| Formula | Space group | Case | Method | Remark | Substitution energy [eV] |
|---|---|---|---|---|---|
| Pt₇Cu | Fm-3m, #225 | point defect Fe_{Cu}, 1-in-4 replacement | r²SCAN | doubtful | -0.71 |
| Ba₂Pd₄AuSn₃ | C222, #21 | point defect Al_{Sn} (5-fold site), 1-in-9 replacement | PBEsol | - | 0.05 |
| AgHg₂BSe₄ | I-4, #82 | point defect Bi_{Hg} (site 1 of 2), 1-in-8 replacement | r²SCAN | doubtful | 0.89 |
| Ag6GaSn | P4/mmm | Pb substituting for Ag (next to 8 Ag and 4 Ga), 1 in 24 | PBEsol | doubtful | 0.80 |
| HfZrCN | I-4m2, #119 | point defect P_{C}, 1-in-8 replacement | PBEsol | - | 1.24 |
| Ta₃Sn | Pm-3n, #223 | point defect Ca_{Sn}, 1-in-8 replacement | PBEsol | - | 3.59 |
| PtTiNb2S8 | P3m1 | Hf substituting for Nb (site 2 of 2), 1 in 8 | HSE06+D3(BJ) | - | -1.64 |
| CoCu₂Al₂ | I4mm, #107 | point defect Ni_{Co}, 1-in-5 replacement | PET-OMat-S (machine-learned potential) | - | -0.36 |
| Ti₈C₄N₃O | R-3m, #166 | point defect Cl_{C} (site 1 of 2), 1-in-8 replacement | r²SCAN | - | 3.18 |
| Mg₃IrCu₂ | P-3m1, #164 | point defect Ni_{Cu} (site 3 of 3), 1-in-12 replacement | optB88-vdW | doubtful: it includes the strain energy of another functional's geometry | -0.07 |
| Ba₂Mg₄Sn₃Sb | P-4m2, #115 | point defect Bi_{Sb}, 1-in-4 replacement | r2SCAN+SOC | doubtful: it includes the strain energy of another functional's geometry | 0.29 |
| SrRu4Sb12 | Im-3 | As substituting for Sb, 1 in 24 | BEEF-vdW | doubtful: it includes the strain energy of another functional's geometry | 0.05 |